{"compound": "S replacing one Sn atom in isolated 1L puckered SnS", "method": "dielectric-dependent range-separated hybrid r²SCAN", "highest stable charge [e]": 2, "lowest stable charge [e]": -2}
{"compound": "amorphous InGaZnO4 of low density (5.53 g/cm³)", "system": "O atom (bonded to 1 In and 3 Zn at 1.92 to 2.15 Å), defect-free, quenched sample 7", "method": "r²SCAN", "remark": "such values missed their lab check; a learned potential made the glass", "quadrupole coupling C_Q of ¹⁷O [MHz]": -1.98, "field-gradient asymmetry η": 0.45}